{"formula": "Ti2MoC3", "sg": "Pnma", "case": "(001) surface, 13.7 Å film", "xc": "HSEsol", "density of states within about 0.2 eV of the Fermi level [states/eV per atom]": 0.267}
{"formula": "Mg5In2Sn2", "sg": "C2/m", "case": "(001) surface, 6.2 Å film", "xc": "GGA-PBEsol", "remark": "doubtful", "density of states within about 0.2 eV of the Fermi level [states/eV per atom]": 0.476}
{"formula": "Ti4CSb2", "sg": "I4/mmm", "xc": "r²SCAN", "density of states within about 0.2 eV of the Fermi level [states/eV per atom]": 0.896}
{"formula": "(001)-oriented Ni3Si4 surface", "sg": "C2/m", "case": "9.0 Å thick layer", "xc": "r²SCAN", "density of states within about 0.2 eV of the Fermi level [states/eV per atom]": 0.249}
{"formula": "(10-10)-oriented TiNb2Mo4Al surface", "sg": "R-3m", "case": "6.5 Å thick layer", "xc": "HSE06", "density of states within about 0.2 eV of the Fermi level [states/eV per atom]": 0.842}
{"formula": "(110)-oriented ZrNiB4 surface", "sg": "Cmmm", "case": "11.2 Å thick layer", "xc": "HSE06", "density of states within about 0.2 eV of the Fermi level [states/eV per atom]": 0.232}
{"formula": "(110)-oriented Lu3Ru2Ge3 surface", "sg": "Cmcm", "case": "7.8 Å thick layer", "xc": "r²SCAN", "density of states within about 0.2 eV of the Fermi level [states/eV per atom]": 0.571}
{"formula": "Sc5Ru4Pt", "sg": "P4/mmm", "case": "(101) surface, 6.2 Å film", "xc": "HSEsol", "density of states within about 0.2 eV of the Fermi level [states/eV per atom]": 0.354}
{"formula": "(100)-oriented TiSi surface", "sg": "Cmmm", "case": "9.0 Å thick layer", "xc": "GGA-PBEsol", "density of states within about 0.2 eV of the Fermi level [states/eV per atom]": 0.792}
{"formula": "(11-20)-oriented Sc4GaC2Bi surface", "sg": "P-6m2", "case": "5.0 Å thick layer", "xc": "HISS", "density of states within about 0.2 eV of the Fermi level [states/eV per atom]": 0.220}
{"formula": "NbCu2", "sg": "I4/mmm", "xc": "LDA", "density of states within about 0.2 eV of the Fermi level [states/eV per atom]": 0.729, "mean Fermi velocity [10⁵ m/s]": 5.600}
{"formula": "(101)-oriented Sc5Zn4Al surface", "sg": "P4/mmm", "case": "13.0 Å thick layer", "xc": "HSE06", "density of states within about 0.2 eV of the Fermi level [states/eV per atom]": 0.593}
{"formula": "Au3Ag2Sn2", "sg": "C2/m", "xc": "GGA-PBEsol", "density of states within about 0.2 eV of the Fermi level [states/eV per atom]": 0.356, "shear modulus (Hill average) [GPa]": 15.13, "Young's modulus (Hill average) [GPa]": 43.06, "Poisson's ratio (Hill average)": 0.423, "longitudinal speed of sound in a polycrystal [km/s]": 2.950, "transverse speed of sound in a polycrystal [km/s]": 1.079}
{"formula": "(100)-oriented ZrTa2WC4 surface", "sg": "I-4m2", "case": "6.7 Å thick layer", "xc": "r2SCAN+SOC", "density of states within about 0.2 eV of the Fermi level [states/eV per atom]": 0.321}
{"formula": "(110)-oriented Nb8In surface", "sg": "I4/mmm", "case": "6.9 Å thick layer", "xc": "HSE06", "density of states within about 0.2 eV of the Fermi level [states/eV per atom]": 1.099}
{"formula": "Ir2Ni", "sg": "I4/mmm", "case": "(001) surface, 10.8 Å film", "xc": "GGA-PBEsol", "density of states within about 0.2 eV of the Fermi level [states/eV per atom]": 1.583}
{"formula": "(100)-oriented FeB surface", "sg": "Cmcm", "case": "7.1 Å thick layer", "xc": "GGA-PBEsol", "density of states within about 0.2 eV of the Fermi level [states/eV per atom]": 0.822, "spin polarisation near the Fermi level [%]": -48.39, "largest spin moment on one atom [μB]": 1.853}
{"formula": "TiCo3Al2", "sg": "Cmmm", "case": "(010) surface, 6.1 Å film", "xc": "r²SCAN", "density of states within about 0.2 eV of the Fermi level [states/eV per atom]": 0.537, "spin polarisation near the Fermi level [%]": -23.92, "largest spin moment on one atom [μB]": 0.913}
{"formula": "(001)-oriented LaO3 surface", "sg": "Cmcm", "case": "10.4 Å thick layer", "xc": "GGA-PBEsol", "density of states within about 0.2 eV of the Fermi level [states/eV per atom]": 0.595}
{"formula": "ZrPd6Au2", "sg": "C2/m", "xc": "HISS", "density of states within about 0.2 eV of the Fermi level [states/eV per atom]": 0.232}
{"formula": "CaRh2Al2", "sg": "P4/nmm", "xc": "GGA-PBEsol", "density of states within about 0.2 eV of the Fermi level [states/eV per atom]": 0.369, "shear modulus (Hill average) [GPa]": 34.87, "Young's modulus (Hill average) [GPa]": 94.71, "elastic constant C11 [GPa]": 167.4, "elastic constant C12 [GPa]": 71.85, "elastic constant C13 [GPa]": 92.93}
{"formula": "(311)-oriented Ni2B surface", "sg": "Fm-3m", "case": "8.7 Å thick layer", "xc": "r2SCAN+rVV10", "density of states within about 0.2 eV of the Fermi level [states/eV per atom]": 0.412}
{"formula": "(10-10)-oriented CaLa2Te3 surface", "sg": "P-3m1", "case": "15.5 Å thick layer", "xc": "HSE06", "density of states within about 0.2 eV of the Fermi level [states/eV per atom]": 0.432}
{"formula": "MnFeS2", "sg": "P-4m2", "case": "atomically thin sheet, 4 layers thick", "xc": "HSEsol", "density of states within about 0.2 eV of the Fermi level [states/eV per atom]": 0.334, "spin polarisation near the Fermi level [%]": 96.88, "largest spin moment on one atom [μB]": 3.896}
{"formula": "ScTi3", "case": "(001) film, about 9 Å thick ({0001} on the underlying hexagonal axes), with La for the outermost Sc", "xc": "r²SCAN", "density of states within about 0.2 eV of the Fermi level [states/eV per atom]": 1.064}
{"formula": "InAlS2", "sg": "I4/mcm", "xc": "OFR2", "density of states within about 0.2 eV of the Fermi level [states/eV per atom]": 0.053}
{"formula": "RhPd", "case": "slab model of the (11-20) surface, ~10 Å thick, outermost Pd replaced by Pt", "xc": "GGA-PBEsol", "density of states within about 0.2 eV of the Fermi level [states/eV per atom]": 1.744}
{"formula": "(110)-oriented Sr4AuGa surface", "sg": "P4/mmm", "case": "5.4 Å thick layer", "xc": "GGA-PBEsol", "density of states within about 0.2 eV of the Fermi level [states/eV per atom]": 0.866}
{"formula": "Ti2CoIn", "sg": "C2/m", "case": "(100) surface, 6.2 Å film", "xc": "HSEsol", "density of states within about 0.2 eV of the Fermi level [states/eV per atom]": 0.419}
{"formula": "Co3Ni2Al5", "sg": "P4/mmm", "xc": "HSE06", "density of states within about 0.2 eV of the Fermi level [states/eV per atom]": 0.175}
{"formula": "(100)-oriented CaPd2InGa surface", "sg": "P4/nmm", "case": "6.5 Å thick layer", "xc": "GGA-PBEsol", "density of states within about 0.2 eV of the Fermi level [states/eV per atom]": 0.421}
{"formula": "(110)-oriented V4Mo4Cr surface", "sg": "I4/mmm", "case": "12.8 Å thick layer", "xc": "r²SCAN", "density of states within about 0.2 eV of the Fermi level [states/eV per atom]": 0.728}